{"formula": "EuZn2Si2", "sg": "#69", "xc": "DFT-PBEsol", "incompressibility [GPa]": 81}
{"formula": "Pd2AuTe6", "sg": "#162", "xc": "DFT-PBEsol", "incompressibility [GPa]": 75}
{"formula": "Nb2Ru", "sg": "#164", "xc": "DFT-PBEsol", "incompressibility [GPa]": 236}
{"formula": "PtCu4", "sg": "#139", "xc": "DFT-PBEsol", "incompressibility [GPa]": 185}
{"formula": "Ta7V6", "sg": "R-3m", "xc": "DFT-PBEsol", "incompressibility [GPa]": 210}
{"formula": "Rh2ZnPdBi8", "sg": "#139", "xc": "PET-OMat-S (machine-learned potential)", "incompressibility [GPa]": 64}
{"formula": "Ag3Ga2AlSe6", "sg": "#82", "xc": "PET-OMat-S+D3(BJ) (machine-learned potential)", "incompressibility [GPa]": 57}
{"formula": "Sc2TaC2", "sg": "#15", "xc": "DFT-r2SCAN", "incompressibility [GPa]": 149}
{"formula": "Hf3Sc3Ru4Ni2", "sg": "#139", "xc": "MACE-MPA-0 (machine-learned potential)", "incompressibility [GPa]": 154}
{"formula": "Nb2CuZn3", "sg": "#194", "xc": "MACE-MPA-0 (machine-learned potential)", "incompressibility [GPa]": 142}
{"formula": "Ti5MoMn6", "sg": "#71", "xc": "PET-OMat-S (machine-learned potential)", "incompressibility [GPa]": 177}
{"formula": "In4AlP2Sb3", "sg": "Cm", "xc": "DFT-PBEsol", "incompressibility [GPa]": 52}
{"formula": "Hf3Ta4TiSi4", "sg": "Amm2", "xc": "DFT-PBEsol", "incompressibility [GPa]": 184}
{"formula": "Sr2SiO4", "sg": "#70", "xc": "rigid-ion Morse (force field)", "incompressibility [GPa]": 70}
{"formula": "Pd3PtZn2", "sg": "#123", "xc": "DFT-PBEsol", "incompressibility [GPa]": 193}
{"formula": "Mg2Zn3Se2Te3", "sg": "#160", "xc": "MACE-MPA-0+D3(BJ) (machine-learned potential)", "incompressibility [GPa]": 49}
{"formula": "Lu4S5O3", "sg": "#8", "xc": "DFT-r2SCAN", "incompressibility [GPa]": 87}
{"formula": "YCuBC", "sg": "#129", "xc": "DFT (LDA)", "incompressibility [GPa]": 160}
{"formula": "NaIn2BiI6", "sg": "#146", "xc": "DFT-PBEsol", "incompressibility [GPa]": 14}
{"formula": "Sr2Bi2O2Te3", "sg": "#12", "xc": "MACE-MPA-0+D3(BJ) (machine-learned potential)", "incompressibility [GPa]": 35}
{"formula": "Cs2Ca2H2Cl3F", "sg": "#69", "xc": "HISS", "incompressibility [GPa]": 29}
{"formula": "Ta5Mo4Ni", "sg": "#123", "xc": "DFT-PBEsol", "incompressibility [GPa]": 239}
{"formula": "Pd2Ga2Al", "sg": "#164", "xc": "DFT-PBEsol", "incompressibility [GPa]": 133}
{"formula": "Fe7Co", "sg": "Fm-3m", "xc": "MEAM (force field)", "incompressibility [GPa]": 187}